r2SCAN+U run on ordered Rb₁.₅Na₀.₅MnO₄ [No. 164] finished: mean Bader atomic volume of rubidium = 24.7 Å3, mean Bader atomic volume of sodium = 8.4 Å3, mean Bader atomic volume of manganese = 7.3 Å3, mean Bader atomic volume of oxygen = 17.4 Å3
r2SCAN meta-GGA run on rock-salt thulium mononitride finished: average Bader charge of Tm = 1.92 e, average Bader charge of N = -1.92 e
r2SCAN+rVV10 run on Sr2CaIn2Sb4 [C2/m] finished: K0 = 37 GPa
HSE06 hybrid DFT run on SrCoRhO₆ [No. 1] finished: calculated bandgap energy = 1.5 eV
r2SCAN meta-GGA run on Ta₂NiPd₆ [No. 136] finished: mean Bader atomic volume of tantalum = 12.9 Å3, mean Bader atomic volume of nickel = 11.8 Å3, mean Bader atomic volume of palladium = 15.9 Å3
r2SCAN meta-GGA run on La₂Au₂Sn [No. 71] finished: lightness (L*) = 77, CIELAB a* (+ red, − green) = 1, b* = 4, colour coordinate C* (CIELAB) = 4
r2SCAN meta-GGA run on Cu3Ag2Zn4 [C2/m] finished: unscreened plasma frequency = 8.90 eV, √⟨v_F²⟩ = 12.6 ×10⁵ m/s, interconnect figure of merit ρλ = 8.06 ×10⁻¹⁶ Ω m², minimum unscreened plasma frequency = 8.44 eV, largest intraband plasma frequency = 9.41 eV, resistivity–mean free path product along the best axis = 7.42 ×10⁻¹⁶ Ω m²
r2SCAN+U+rVV10 run on InVSbF₆ [No. 143] finished: single-crystal elastic constant C15 = -5.6 GPa
r2SCAN+rVV10 run on Fr₂TaBr₆ [No. 225] finished: ΔE_hull = 0.0 meV per atom, crystallographic density Dx = 5.82 g/cm^3, energy of formation including the spin-orbit interaction = -1.541 eV atom⁻¹
r2SCAN meta-GGA run on La₂AuZn₁₆ [No. 160] finished: N(EF) including spin-orbit coupling = 0.27 per eV per atom
r2SCAN meta-GGA run on Zr₂Re [No. 136] finished: mean Bader atomic volume of zirconium = 16.7 Å3, mean Bader atomic volume of rhenium = 25.4 Å3
r2SCAN meta-GGA run on TaGeSi [No. 129] finished: interband contribution to ε2 at 3 eV = 19, interband contribution to ε2 at 5 eV = 17
r2SCAN meta-GGA run on PdP4 [P21/c] finished: K0 = 95 GPa
r2SCAN+U run on Sr3CoRhO6 [C2/c] finished: electron effective mass for density of states calculations = 12 m_0, conduction band effective density of states Nc at 300 K = 1.1e+21 cm^-3, energy difference from the first conduction band to the next with the same spin = 0.00 eV, exchange splitting between the conduction band minima of the two spin channels = 2.36 eV, hole mass = 4.9 m_0, density-of-states mass md* for holes = 4.6 m_0
r2SCAN meta-GGA run on La2FeRu3 [R-3m] finished: formation energy per atom = -0.1 eV atom⁻¹
r2SCAN meta-GGA run on BaMg2(BO3)2 [P-1] finished: calculated bandgap energy = 4.5 eV